We ran r2SCAN meta-GGA on Co3Ni4CuSi16 (R-3m) and found that its density is 4.99 g/cm3, its E_compound − E_competing phases is 35 meV atom⁻¹, its atomization energy per atom is 4.98 eV per atom and its total density of states (TDOS) at EF is 0.14 per eV per atom. When Ta2NbB2 (Cmmm) is calculated with r2SCAN meta-GGA, the density is 12.43 g/cm3, the E_compound − E_competing phases is 58 meV atom⁻¹, the atomization energy per atom is 7.62 eV per atom and the total density of states (TDOS) at EF is 0.39 per eV per atom. We ran rev-vdW-DF2 on CaHf₂O₂N₂ (R3̄m, rhombohedral) and found that its ΔHf is -2.5 eV per atom. When CdTiO3 (Pnma) is calculated with TASK, the calculated TASK lowest direct band gap minus fundamental band gap is 0.00 eV. We ran HSE06 hybrid DFT on Sn₂GeTe₃ (Pnma, orthorhombic) and found that its calculated VBM–CBM gap is 0.8 eV. When Pt₂TiO₆ (P4₂/mnm, tetragonal) (temperature: 300) is calculated with HSE06 hybrid DFT, the κph at room temperature along the most thermally conductive direction, from the BTE at the HSE06 level is 40.48 W/m·K, the average lattice thermal conductivity without isotope scattering at room temperature from the Boltzmann transport equation using HSE06 is 34.21 W/m·K, the four-phonon scattering rate normalized to the total rate for heat-carrying phonons at room temperature (BTE at the HSE06 level) is 2.8 %, the κ-weighted median phonon MFP (HSE06, BTE, 300 K) is 105.6 nm, the lattice thermal conductivity along the a axis at room temperature from the Boltzmann transport equation with HSE06 is 30.40 W/m·K and the κL along b at room temperature (BTE, HSE06) is 30.40 W/m·K. When In2Te (P-3m1) (spin-orbit: if heavy) is calculated with the Boltzmann equation for a metal (r2SCAN, scaled by Ziman's formula, with PBEsol's spin-orbit correction), the phonon contribution to the electrical resistivity at 77 K (Ziman formula) is 7.65 μΩ-cm. When an Au₆SnGe₃Si₆P₁₂(112̄0) slab (R3m, rhombohedral) is calculated with r2SCAN meta-GGA, the WF is 5.0 eV. We ran r2SCAN meta-GGA on NaLiTlSb (P4/nmm, tetragonal) and found that its ΔHf is -0.5 eV per atom. When Ti₂VO₄ (Fdd2, orthorhombic) is calculated with r2SCAN+U (remark: without scattering by spins), the κL along a at room temperature (BTE, r2SCAN+U) is 9.66 W/m·K, the lattice contribution to the thermal conductivity along b at room temperature (Peierls–Boltzmann equation, r2SCAN with a Hubbard U correction) is 8.41 W/m·K, the c-axis lattice thermal conductivity at room temperature from the Boltzmann transport equation with r2SCAN+U is 12.86 W/m·K, the maximum directional κL at room temperature from the r2SCAN+U phonon Boltzmann transport equation is 12.86 W/m·K and the average lattice thermal conductivity of the isotopically pure crystal at room temperature (BTE, r2SCAN+U) is 10.37 W/m·K. When Ca₂(O₂)F₂ (P1̄, triclinic) is calculated with r2SCAN+rVV10, the ΔHf is -3.2 eV per atom. We ran HSE06 hybrid DFT on Ga₃BN₂ (P2₁/c, monoclinic) and found that its cell volume per atom is 15 Å^3/atom. When Fe₂Al₂SiTe₂ (R3̄m, rhombohedral) is calculated with r2SCAN+DMFT at 600 K with no U on the anions and a fixed double counting, the light transmittance τv (metal film, thickness 10 nm, DMFT) is 56 %, the paramagnetic gap from the DMFT optics calculation is 0.0 eV, the DMFT optical spectral weight below 0.5 eV relative to band theory is 66 %, the DMFT-calculated linear absorption coefficient for 5000 nm light is 20.6 per μm, the reflectance at a wavelength of 5000 nm from dynamical mean-field theory is 75 % and the α_sol (flat surface, DMFT) is 66 %. When cristobalite-type BPO₄ (I4̄, tetragonal) (temperature: 300) is calculated with r2SCAN+rVV10, the r2SCAN Boltzmann-transport lattice thermal conductivity κl along the best-conducting direction at room temperature is 60.14 W/m·K, the average lattice thermal conductivity κL at room temperature without isotope scattering (Boltzmann transport equation, r2SCAN) is 58.20 W/m·K, the r2SCAN BTE 4ph share of heat-carrying phonon scattering at room temperature is 7.6 %, the r2SCAN BTE mean free path Λ50 at 50% thermal conductivity accumulation at room temperature is 56.0 nm, the BTE-calculated LTC along the a axis at room temperature using r2SCAN is 60.14 W/m·K and the lattice contribution to the thermal conductivity along b at room temperature (Boltzmann transport, r2SCAN meta-GGA) is 60.14 W/m·K. We ran r2SCANh on Y₂Te₃ (Immm, orthorhombic) and found that its calculated min. direct gap is 2.11 eV, its density is 5.20 g/cm3 and its E_compound − E_competing phases is 27 meV atom⁻¹. We ran r2SCAN, with independent particles on Re3ON (P-3m1) and found that its optical constant k of the film at 365 nm is 2.20 and its optical constant n of the film at a wavelength of 365 nm is 3.95. When RuIr2ZnGa2Ge2 (Pnn2) is calculated with DFT (PBEsol), the B0 is 182 GPa. When RaSnF₆ (R3̄, rhombohedral) is calculated with DD-r2SCANH with spin-orbit coupling, the calculated VBM–CBM gap is 10.9 eV. When Rb₆PdGe₄Cl₂₄ (C2/m, monoclinic) is calculated with r2SCAN meta-GGA, the calculated min. direct gap is 1.80 eV and the calculated band gap including spin-orbit coupling is 1.68 eV. We ran HSE06 hybrid DFT on Hg₂Ga₄GeSiP₈ (Pm, monoclinic) and found that its ΔHf is -0.3 eV per atom. When Pt3Ga2 (R-3) is calculated with DFT (PBEsol), the density is 14.60 g/cm3 and the total density of states (TDOS) at EF is 0.28 per eV per atom. We ran r2SCAN+rVV10 on a Bi₂OF₄(12̄0) slab (P1̄, triclinic) and found that its surface formation energy is 0.5 J/m^2. We ran Boltzmann equation in PET-MAD, on a structure that the potential relaxed and DFT didn't on ZnWN₂ (P3m1, trigonal) (temperature: 300) and found that its directionally averaged lattice contribution to the thermal conductivity at room temperature (MLFF + BTE) is 27.83 W/m·K, its maximum directional lattice thermal conductivity κ_lat at room temperature (BTE with MLIP force constants) is 36.75 W/m·K, its LTC in the most thermally resistive direction at room temperature from the phonon Boltzmann equation with MLIP force constants is 9.99 W/m·K, its ratio of maximum to minimum directional lattice thermal conductivity at room temperature from the Boltzmann transport equation with a machine learning interatomic potential is 3.68, its Tr(κL)/3 of the isotope-pure crystal at room temperature from the phonon Boltzmann equation with an ML interatomic potential is 29.78 W/m·K and its average phonon linewidth-to-frequency ratio at room temperature from the Boltzmann transport equation with a machine-learned interatomic potential is 1.03 %. When the (110) surface of Sr2Al3 (Fdd2) is calculated with r2SCAN meta-GGA, the surface formation energy is 0.7 J/m^2. We ran time-dependent r2SCAN on V4S7 (P21/m) and found that its position of the main maximum of −Im(1/ε) in TD-DFT is 21.0 eV. When ScBO3 (Cmcm) is calculated with DD-RSH-CAM, the calculated Eg^dir − Eg (DD-RSH-CAM) is 0.04 eV. When Ni2AsSe (P-6m2) is calculated with r2SCAN meta-GGA, the B0 is 134 GPa. We ran DD-r2SCANH with spin-orbit coupling on TaNbO₂I₄ (P1, triclinic) and found that its difference between the lowest direct and fundamental band gaps (E_dir − Eg) in DD-r2SCANH is 0.09 eV. When KBa₆Ag₃Te₁₄ (P6₃/mcm, hexagonal) is calculated with r2SCAN+rVV10, the cell volume per atom is 35 Å^3/atom. When ZnO (F4̄3m, cubic) is calculated with r2SCAN meta-GGA, the shear modulus G is 41 GPa and the Young's modulus E is 113 GPa. As measured, ZnO (P63mc) has a Young's modulus of 123.5 GPa (bulk reference value, conventional grain size). As measured, ZnO (zincite, P63mc) has a shear modulus of 44.2 GPa (polycrystal, 298 K, 99% dense, ultrasonic interferometry). We ran r2SCAN meta-GGA on the (11-1) surface of BiNbO4 (P2/c) and found that its IP is 6.9 eV. When Ga₂Te₅ (Cmc2₁, orthorhombic) (temperature: 300) is calculated with Boltzmann equation in r2SCAN+rVV10, the average lattice thermal conductivity at room temperature from the Boltzmann transport equation with r2SCAN is 2.63 W/m·K, the r2SCAN BTE phonon thermal conductivity κph in the direction of poorest heat conduction at room temperature is 0.70 W/m·K, the highest-to-lowest directional ratio of lattice thermal conductivity κl at room temperature obtained by solving the BTE with r2SCAN force constants is 8.15, the r2SCAN BTE mode-averaged phonon linewidth normalized by frequency at room temperature is 1.68 % and the proportion of κL due to wave-like phonon tunnelling at room temperature (Boltzmann equation, r2SCAN) is 2.66 %.